DFT results

## amorphous 1:3:6 indium-gallium-zinc oxide, hydroxyl's O at interstitial H (charge +1)
r²SCAN with half a core hole results
remark: such values missed their lab check; a learned potential made the glass; some sites aren't minima in HSE06; some sites include a lasting rearrangement of the glass
1-standard-deviation spread in the center of gravity of the O K-edge absorption spectrum over 31 sites: 0.27 eV
normalized first moment of the O K-edge XAS (528 to 548 eV, 1 eV broadening, aligned to the measured ZnO peak), averaged across the 7 sites with bonds to 1 Ga and 1 Zn: 540.30 eV
normalized first moment of the O K-edge XAS (528 to 548 eV, 1 eV broadening, aligned to the measured ZnO peak), averaged across the 3 sites with bonds to 1 Ga and 2 Zn: 540.39 eV
normalized first moment of the O K-edge XAS (528 to 548 eV, 1 eV broadening, aligned to the measured ZnO peak), averaged across the 3 sites with bonds to 1 In and 1 Zn: 540.01 eV
normalized first moment of the O K-edge XAS (528 to 548 eV, 1 eV broadening, aligned to the measured ZnO peak), averaged across the 6 sites with bonds to 1 In and 2 Zn: 540.02 eV
centroid of the O K-edge X-ray absorption spectrum between 528 and 548 eV, broadened by 1 eV, aligned to the experimental peak of ZnO and averaged over the 8 sites where O is coordinated by 3 Zn: 540.27 eV

## amorphous In-Ga-Zn oxide (In:Ga:Zn = 1:1:2), O atom (of those within 4 Å) whose 1s level changes most at an O vacancy (charge 0)
LAK with a full core hole on r²SCAN geometries results
remark: such values missed their lab check; a learned potential made the glass; some sites may ionize in a larger cell; some sites aren't minima in HSE06; some sites include a lasting rearrangement of the glass
1-standard-deviation spread in the center of gravity of the O K-edge absorption spectrum over 32 sites: 0.24 eV
normalized first moment of the O K-edge XAS (528 to 548 eV, 1 eV broadening, aligned to the measured ZnO peak), averaged across the 4 sites with bonds to 2 Ga and 1 Zn: 538.69 eV
normalized first moment of the O K-edge XAS (528 to 548 eV, 1 eV broadening, aligned to the measured ZnO peak), averaged across the 3 sites with bonds to 1 Ga and 3 Zn: 538.52 eV
spectral center of mass of the oxygen K-edge XAS within 528–548 eV, after 1 eV broadening and alignment to the measured ZnO peak, mean over the 3 oxygen sites whose bonded neighbors are 1 indium, 1 gallium and 1 zinc: 538.54 eV
spectral center of mass of the oxygen K-edge XAS within 528–548 eV, after 1 eV broadening and alignment to the measured ZnO peak, mean over the 7 oxygen sites whose bonded neighbors are 1 indium, 1 gallium and 2 zinc: 538.41 eV
normalized first moment of the O K-edge XAS (528 to 548 eV, 1 eV broadening, aligned to the measured ZnO peak), averaged across the 3 sites with bonds to 1 In and 3 Zn: 538.63 eV